Simulation summary

## C2H4 adsorbed on Si/Ti-terminated Ti5Si3(0001)
rev-vdW-DF2 results
remark: the program warned about an electronic state
shortest bond from adsorbate C to surface Ti: 2.15 Å
shortest bond from adsorbate H to surface Ti: 2.06 Å
longest C-H bond length within the adsorbate: 1.14 Å
C-C bond length within the adsorbate: 1.48 Å

## amorphous phase of Nb₂O₅, reaction Nb-O + H2O → Nb-OH + H-O of one molecule with one Nb-O bond, at one 1.86 Å bond picked for a low transition state and for a low product, with the attacked Nb bonded to 5 O, and the leaving O to 2 Nb at an angle of 110° to the bond, with the molecule beside it, before it reacts
r2SCAN+rVV10 results
remark: a learned potential made the glass; other bonds change too
distance from the attacked Nb to the leaving O: 1.88 Å
distance from the attacked Nb to the molecule's O: 2.12 Å
distance from the molecule's O to the transferred H: 1.02 Å
distance from the leaving O to the transferred H: 2.46 Å